[r2SCAN+D4] triclinic C₁₆H₁₅N₃ (space group P1̄, #2): formation enthalpy = 0.0 eV atom⁻¹
[r²SCAN] rhombohedral Mn₃Ge₂(101̄1) surface (space group R3̄m, #166): surface energy γ = 1.3 J m⁻²
[r²SCAN] VNiAs (space group Pnma): K0 = 153 GPa
[r²SCAN] monoclinic Sc₄Ga₂O₉ (space group P2₁/c, #14): D_calc = 4.33 g/cc, signed distance to the hull of all other phases (positive above) = 92 meV atom⁻¹, energy of cohesion = 6.33 eV atom⁻¹
[r²SCAN] monoclinic Hf₂TiN₂(010) surface (space group C2/m, #12): surface energy γ = 1.8 J m⁻²
[r²SCAN] chalcopyrite-type zinc silicon phosphide(101) surface: surface energy γ = 1.1 J m⁻²
[r²SCAN] tetragonal RhSn₂ (space group I4/mcm, #140): modulus of rigidity = 55 GPa, Young's modulus (Y) = 143 GPa
[r²SCAN] cubic Na₃BiO₃(100) surface (space group I4̄3m, #217): surface energy γ = 0.3 J m⁻²